First-principles data

AlMoO3 (P63/mmc, no. 194)
functional: r2SCAN+U
ρ_calc: 5.40 g/cm³
decomposition energy ΔEd (compound minus competing phases): 12 meV per atom

TiP2O7 (010) surface (Fdd2, no. 43)
functional: r2SCAN+rVV10
ionization potential (IP): 9.17 eV

Cu3Pt2O5 (P42/m, no. 84)
functional: r2SCAN+U
site magnetic moment (max.): 0.64 Bohr magnetons
magnetization: 0.00 T
E(lowest non-FM order) − E(FM): -22.1 meV per magnetic atom

LiNi6RhH10 (Cmmm, no. 65)
functional: r2SCAN
remark: the magnetic order is undecided
site magnetic moment (max.): 0.32 Bohr magnetons
magnetization: 0.07 T
absolute DOS spin polarization at EF: 1 %

MgAl2SiP4 (I-4, no. 82)
functional: r2SCAN
formation energy per atom: -0.60 eV/atom

Fe5Co3 (110) surface (Im-3m, no. 229)
functional: r2SCAN
surface energy per unit area: 2.71 J m-2

YSc2Zr (R-3m, no. 166)
functional: PBEsol
magnetic moment per atom: 0.00 μB/atom

GeSi2 (R-3m, no. 166)
functional: HSE06
calculated band-gap energy: 1.05 eV

CaLaAgSeS2 (Imm2)
functional: Meep, on r2SCAN with the gap of HSE06
wire grid polarizer contrast ratio at 248 nm: 39.8 dB
optical transmission through the wire-grid polarizer (WGP) at 248 nm: 43 %

AcAlO3 (Pm-3m, no. 221)
functional: HSE06
calculated band-gap energy: 5.59 eV

U8VMo2Tc (010) surface (Pmmm, no. 47)
functional: r2SCAN+rVV10
surface energy per unit area: 2.61 J m-2

Cs4Te3O9 (C2), (11-2) surface
functional: r2SCAN
surface energy per unit area: 0.15 J m-2

ErNi6Si4 (P-6m2, no. 187)
functional: r2SCAN
atomic volume: 12.3 A^3/atom

perovskite BiInO3 (Pna21, no. 33)
functional: HSEsol
calculated band-gap energy: 4.16 eV

Ba2Ga2GeP2N8 (Pmn21, no. 31)
functional: r2SCAN+rVV10
highest hole effective mass in any crystal direction: 3.90 m_e
splitting between the top two valence bands at the VBM: 0.22 eV
minimum energy spacing between the highest and second-highest valence bands near the band edge: 0.00 eV
splitting between the spin-up and spin-down valence band maxima: 0.00 eV

Rb4La2BiSbF16 (P1)
functional: PBEsol
atomic volume: 16.5 A^3/atom